Calculated properties

- ScIn2Y3Al6N12 (P31m): SCAN me* 0.27 m₀